Calculated properties

Co2HfSi2 (space group I4/mmm), -1% biaxial strain in the (110) plane
functional: PET-OMat-S (machine-learned potential)
lowest zone-centre optic mode frequency (negative when imaginary): 130.8 cm⁻¹